Al6AuAg3Sr2 (P-6m2) | GGA-PBEsol | density of states within about 0.4 eV of the Fermi level: 0.298 states/eV per atom | shear modulus (Hill average): 48.31 GPa | Young's modulus (Hill average): 120.6 GPa | highest zone-centre vibration of the computed cell: 370.0 cm⁻¹ | energy of mixing from SrAg2Al3 and SrAu2Al3 in the P6/mmm structure: -0.732 meV/atom | Poisson's ratio (Hill average): 0.248